DFT results

Crystal, Space group, Functional, Isochoric specific heat capacity (298 K) [J/(g K)]
Ba1 Cu1 La1 Se1 Te2, "Cmcm, orthorhombic", r2SCAN+rVV10, 0.217
F1 Ho1 O3 Se1, "P21/c, monoclinic", r²SCAN, 0.378
Ni1 O4 S1, "P21/m, monoclinic", r2SCAN+U+rVV10, 0.625
BaAu2S2, I41/amd, r2SCAN+rVV10, 0.196
B6 Fe1 O18 Sr6 Y1, "R-3, rhombohedral", r2SCAN+U, 0.531
Al1 F1 O4 Se1, "C2/c, monoclinic", r²SCAN, 0.637
ordered CaZr0.5Ti0.5SiO5, "P-1, triclinic", r²SCAN, 0.645
F3 O1 Sb1, "P212121, orthorhombic", r²SCAN, 0.502
RbAu3Se2, P-3m1, r2SCAN+rVV10, 0.174
Zn5TeSe4, I-4m2, r²SCAN, 0.308
Sn2SeS, Pmn21, r2SCAN+rVV10, 0.275
F1 O12 P3 Sr5, "P63/m, hexagonal", r²SCAN, 0.507
delafossite AgRhO2, "R-3m, rhombohedral", r²SCAN, 0.315
Ba1 Mo1 O6 Se1, "P21/c, monoclinic", r²SCAN, 0.417
LiNdTi2O6, Pmc21, r²SCAN, 0.555
CaMgP2O7, P-1, r²SCAN, 0.749